crystal	system	theory	chromium–oxygen distance (centre to ligand) [angstrom]	chromium–nitrogen distance (centre to ligand) [angstrom]	θ_N-Cr-N [degrees]	angle subtended at Cr by N and O [degrees]	θ_O-Cr-O [degrees]
gaseous CrO2(NMe2)2⁺	doublet, cation of: bis(dimethylamido)dioxochromium	ωB97X-D3(BJ)	1.546	1.872	103	109	118